Calculated properties

crystal & symmetry & functional & volume [Å³/atom] \\
\hline
Y8Ag2Ga & C2/m & r²SCAN & 28.0 \\
CaYGe2 & Amm2 & r²SCAN & 23.4 \\